Compound; Space group; System; Functional; Remark; Result
ZrBi2; Pnma; -; BEEF-vdW; -; electronic DOS in a window of about ±0.4 eV centered on the Fermi energy 0.391 states/eV per atom
TaNb5Mo6; Immm; +3% biaxial (100) strain at constant perpendicular cell length; DFT (PBEsol); -; "electronic DOS in a window of about ±0.4 eV centered on the Fermi energy 0.758 states/eV per atom; ΔE vs. the undeformed cell 42.59 meV per atom; direction-averaged in-plane stress σip (positive for tension) 13.57 GPa"
In2AgAu3Sn3; P3m1; on the lattice of In2CuAu3Sn3; r2SCAN+rVV10; doubtful; electronic DOS in a window of about ±0.2 eV centered on the Fermi energy 0.272 states/eV per atom
LiSb3O8; C2/m; -; mBEEF; doubtful: it relaxed to a cell whose proportions differ from the given one's by over 8%; calculated band gap Eg 1.4 eV
AgCuAu2Sn2; Immm; -2% uniaxial strain along [100]; AM05; doubtful: it relaxed to a cell whose proportions differ from the given one's by over 8%; V/N 19 Å³/atom
CrAu5; C2/m; -2% uniaxial strain along [001]; BEEF-vdW; -; calculated band gap Eg 0.0 eV
Ni2W2Si3Ge; P4mm; -; DFT (r2SCAN); -; E_f 0.1 eV/atom
PdCuSn4; P4/mmm; -; DFT (PBEsol); -; "c33 125.5 GPa; c44 12.98 GPa; Poisson's ratio (Hill) 0.402; longitudinal sound speed in the polycrystalline material 3.641 km/s; polycrystalline shear wave velocity 1.474 km/s; elastic Debye temperature θD 177.2 K"
In3GaSe4; P3m1; uniaxially strained by -0.8% along [11-20]; r2SCAN+D3(BJ); -; "hole effective mass (harmonic mean over directions) 0.245 m_e; ΔE vs. the undeformed cell 0.375 meV per atom; applied uniaxial stress (σ > 0 for tension) -0.531 GPa"
Mn2Cr3GaS8; R-3m; -; rev-vdW-DF2; not the ground state; "electronic DOS in a window of about ±0.4 eV centered on the Fermi energy 0.242 states/eV per atom; spin polarisation near the Fermi level 53.89 %; largest single-site spin moment (m_max) 4.049 μB"
Cs2Hg2S3; C2/m; -; DFT (PBEsol); -; E_f -0.7 eV/atom
ScAuCd; P4/mmm; -; TM; -; V/N 19 Å³/atom
CuSbTe2 (copper antimony ditelluride); Amm2; -; PET-MAD-S 1.6 (machine-learned potential); without LO-TO splitting; highest phonon wavenumber at q = 0 (without LO–TO splitting) 170 cm-1
CaB2GeO6; R-3; -; DFT (r2SCAN); -; E_f -2.6 eV/atom
ErSb2O4Cl; P4/mmm; -; DFT (PBEsol); doubtful; hole effective mass (harmonic mean over directions) 2.552 m_e
Al5N3As2; C2; -; DFT (PBEsol); doubtful; εs 13